Simulation summary

Formula	Case	Theory	Remark	Result
anatase TiO₂ with 1 Ti replaced by Hf in a supercell of 8 formula units	pseudomorphic (001) layer, equibiaxial strain 0%, crystal symmetry P4̄2m	r2SCAN+rVV10	not checked against measurements	mean Ti–X distance (X = bonded atom) 1.949 Å; shortest bond distance involving titanium 1.900 Å; effective coordination number (ECoN) of Ti 5.9; maximum Ti displacement from the ideal position 0.07 Å; mean Hf–X distance (X = bonded atom) 2.047 Å; shortest bond distance involving hafnium 2.026 Å
16-formula-unit anatase TiO₂ cell containing 1 substitutional Ga_Ti and 1 interstitial H_i	lowest-energy configuration found, zero stress, space group P1	r2SCAN+rVV10	not checked against measurements	mean Ti–X distance (X = bonded atom) 1.945 Å; shortest bond distance involving titanium 1.810 Å; effective coordination number (ECoN) of Ti 5.9; maximum Ti displacement from the ideal position 0.14 Å; mean Ga–X distance (X = bonded atom) 1.959 Å; shortest bond distance involving gallium 1.901 Å